{"compound": "Zn₂P₂S₆ (zinc phosphorus trisulfide)", "space_group": "C2/m", "method": "r²SCAN+rVV10", "monolayer thickness t (top to bottom atomic plane) [angstrom]": 3.20, "relaxation strain of the exfoliated layer [%]": 0.0, "center-to-center distance between adjacent layers in the bulk [angstrom]": 6.46, "minimum interatomic separation between neighbouring layers [angstrom]": 3.78}